Crystal, Space group, Case, Theory, Volume [Å³/atom]
ScInAl2O6, P-3m1, -, PBEsol, 11
monoclinic ordered Sb2Te0.75Se2.25, Pm, under uniaxial strain of +0.5% in the [010] direction, PET-OMat-S+D3(BJ) (machine-learned potential), 28
tetragonal Sc2Ru3Ni3C2, P-4m2, (001) in-plane biaxial strain of +2%, MACE-MPA-0 (machine-learned potential), 13
wurtzite SnC, -, -, r2SCAN, 16